formula & symmetry & system & theory & remark & result \\
\hline
monolayer PdSe2 on TiN(110) & - & - & r2SCAN+rVV10 with HSE06 band edges & the sheet didn't stay whole; this method failed a lab check: a barrier's change between two contacts, against spectra & Φ$_{Bn}$ 0.719 eV; Φ$_{Bp}$ 1.53 eV \\
LaGa$_{0.75}$Sc$_{0.25}$O$_{3}$/K$_{0.5}$Ag$_{0.5}$Nb$_{0.75}$Sb$_{0.25}$O$_{3}$, pseudomorphic on K$_{0.5}$Ag$_{0.5}$TaO$_{3}$(001) & - & - & a dielectric-dependent hybrid + SOC & this method failed a lab check: barrier for electrons & CBM of K$_{0.5}$Ag$_{0.5}$Nb$_{0.75}$Sb$_{0.25}$O$_{3}$ relative to LaGa$_{0.75}$Sc$_{0.25}$O$_{3}$ -3.29 eV \\
P63mc PbI2(0001) [4H polytype] on P63/mmc MoS2(0001) & - & - & r2SCAN+rVV10 with HSE06 band edges & - & VBM of PbI$_{2}$ relative to MoS$_{2}$ -0.841 eV; CBM of PbI$_{2}$ relative to MoS$_{2}$ -0.0885 eV \\
I41/a SrZnF4(101) on I-42d CuInS2(101) & - & - & r2SCAN+rVV10 with HSE06 band edges & - & VBM of SrZnF$_{4}$ relative to CuInS$_{2}$ -4.21 eV; CBM of SrZnF$_{4}$ relative to CuInS$_{2}$ 2.26 eV \\
NiGeTeO6 & P42nm & (201) surface & r2SCAN+U & may be polar & γ$_{surf}$ 1.50 J/m2 \\
film of Sn(100) on HfSiO$_{4}$(100) & - & - & r2SCAN+rVV10 with HSE06 band edges & - & Φ$_{Bn}$ 2.64 eV \\
P63/mmc Ta4AlC3(0001) on P42/mnm SnO2(100) & - & - & r2SCAN+rVV10 with HSE06 band edges & this method failed a lab check: a barrier's change between two metals on one substrate & Φ$_{Bn}$ -0.511 eV; Φ$_{Bp}$ 3.36 eV \\
Ca (110) [Fm-3m] on a BaNiO3 (10-10) [P6_3/mmc] substrate & - & - & r2SCAN+rVV10 & - & closest atomic contact across the interface 2.06 Å; interface dipole potential step ΔV 0.214 eV \\
P4/nmm SrTiN2(001) on Fd-3m Si(100), fit 2 & - & - & r2SCAN+rVV10 & - & closest atomic contact across the interface 1.75 Å; interface dipole potential step ΔV -2.49 eV \\
Sc3Ni2In4 & P-6 & - & r2SCAN & - & shear modulus of elasticity 56 GPa; tensile modulus 140 GPa \\
amorphous Sc0.6Ti0.4O1.24N0.31 on 4H-SiC & - & - & r2SCAN with hybrid band edges & a learned potential made the glass & VBM of 4H-SiC relative to Sc$_{0.6}$Ti$_{0.4}$O$_{1.24}$N$_{0.31}$ 1.25 eV \\
Y2Si & I4/mmm & (101) surface & r2SCAN & - & γ$_{surf}$ 1.12 J/m2 \\
YAlTe3 & Pnma & - & evGW0 & - & theoretical band-gap energy 2.03 eV \\
InP/AlAs0.6875Sb0.3125 on InP(001) & - & - & HSE06 + SOC & - & CBM of AlAs$_{0.6875}$Sb$_{0.3125}$ relative to InP 0.499 eV; VBM of InP relative to AlAs$_{0.6875}$Sb$_{0.3125}$ -0.361 eV; theoretical bandgap of InP 1.38 eV; theoretical bandgap of AlAs$_{0.6875}$Sb$_{0.3125}$ 1.52 eV \\
Pd$_{3}$Sn(100)/InGaAs$_{2}$(100) [zincblende (110)] interface & - & - & r2SCAN+rVV10 with HSE06 band edges & this method failed a lab check: a barrier's change between two metals on one substrate & Φ$_{Bn}$ -0.0389 eV; Φ$_{Bp}$ 0.598 eV \\
ZrSi$_{2}$–BeTe(110) interface & - & - & r2SCAN & - & interfacial energy 0.719 J/m2 \\